Computed values

We ran HSE06 on r²SCAN geometries on an O atom (bonded to 2 Ga and 1 Zn; 2.63 Å from the defect) at an O vacancy holding one H (charge +1; as H on metal; the missing O was bonded to 2 Ga and 1 Zn; nearest metals Ga at 1.7 Å, Zn at 1.9 Å, Ga at 2.1 Å, Ga at 2.9 Å and In at 3.5 Å) in In-Ga-Zn oxide (amorphous, 1:3:2 metal atomic ratio) (remark: such values missed their lab check; a learned potential made the glass) and found that its C_Q(¹⁷O) is 4.87 MHz.

We ran LAK on r²SCAN geometries on an O atom (bonded to 2 In and 1 Ga; 3.67 Å from the defect) at an O vacancy (charge 0; the missing O was bonded to 2 In and 1 Zn; nearest metals In at 1.7 Å, In at 2.0 Å, Zn at 2.6 Å, Ga at 3.4 Å and Ga at 3.7 Å) in amorphous InGaZnO4 (remark: such values missed their lab check; a learned potential made the glass) and found that its C_Q(¹⁷O) is 5.50 MHz.

We ran HSE06 on r²SCAN geometries on an O atom (bonded to 3 In; 2.95 Å from the defect) at an O vacancy holding one H (charge -1; as H on metal; the missing O was bonded to 3 In; nearest metals In at 1.7 Å, In at 1.9 Å, In at 2.4 Å, Ga at 3.4 Å and In at 3.4 Å) in amorphous In-Ga-O with In:Ga = 1:1 (remark: such values missed their lab check; a learned potential made the glass; metals trap two of the electrons, and in HSE06 such forms are almost never as stable as charge +1) and found that its C_Q(¹⁷O) is 3.93 MHz.

When an O atom (bonded to 1 In, 1 Ga and 2 Zn; 2.95 Å from the defect) at interstitial H (charge -1; as H on metal; nearest metals Ga at 1.6 Å, Zn at 2.0 Å, Zn at 2.1 Å, Zn at 3.2 Å and Zn at 3.3 Å) in In-Ga-Zn oxide (amorphous, 1:3:6 metal atomic ratio) is calculated with LAK on r²SCAN geometries (remark: such values missed their lab check; a learned potential made the glass; usually not the lowest form at this charge), the C_Q(¹⁷O) is -3.26 MHz.

When an O atom (neighbours In at 2.11 Å (which has 5 O), In at 2.16 Å (5 O), In at 2.25 Å (5 O), In at 2.37 Å (5 O); 2.83 Å from the defect) at an O vacancy holding one H (charge +1; as H on metal; the missing O was bonded to 4 In; nearest metals In at 2.1 Å, In at 2.2 Å, In at 2.3 Å, In at 3.0 Å and Ga at 3.3 Å) in amorphous In-Ga-O with In:Ga = 3:1 is calculated with LAK on r²SCAN geometries (remark: such values missed their lab check; a learned potential made the glass; the sign means little, as η is near 1), the C_Q(¹⁷O) is 2.03 MHz and the quadrupolar asymmetry parameter ηQ is 0.95.

We ran r²SCAN on an O atom (bonded to 1 In and 3 Zn; 3.29 Å from the defect) at interstitial H (charge -1; as a hydroxyl; nearest metals Zn at 2.4 Å, In at 2.6 Å, In at 2.8 Å, In at 2.9 Å and In at 3.1 Å) in In-Ga-Zn oxide (amorphous, 5:1:6 metal atomic ratio) (remark: such values missed their lab check; a learned potential made the glass; metals trap two of the electrons, and in HSE06 such forms are almost never as stable as charge +1; includes a lasting rearrangement of the glass) and found that its C_Q(¹⁷O) is -1.37 MHz and its quadrupolar asymmetry parameter ηQ is 0.81.

When an O atom (neighbours In at 2.09 Å (which has 6 O), In at 2.14 Å (5 O), In at 2.17 Å (6 O), In at 2.20 Å (5 O); 3.01 Å from the defect) at an O vacancy (charge 0; the missing O was bonded to 4 In; nearest metals In at 1.6 Å, In at 1.8 Å, In at 2.2 Å, In at 2.5 Å and In at 3.6 Å) in amorphous In₂O₃ is calculated with HSE06 on r²SCAN geometries (remark: such values missed their lab check; a learned potential made the glass), the C_Q(¹⁷O) is -1.83 MHz and the quadrupolar asymmetry parameter ηQ is 0.20.

When an O atom (bonded to 3 In and 1 Ga; 2.75 Å from the defect) at interstitial H (charge -1; as H on metal; nearest metals In at 1.9 Å, In at 2.0 Å, Ga at 2.6 Å, Ga at 3.1 Å and In at 3.1 Å) in In-Ga-Zn oxide (amorphous, 2:2:1 metal atomic ratio) is calculated with r²SCAN (remark: such values missed their lab check; a learned potential made the glass; usually not the lowest form at this charge; the sign means little, as η is near 1), the C_Q(¹⁷O) is -2.66 MHz and the quadrupolar asymmetry parameter ηQ is 0.91.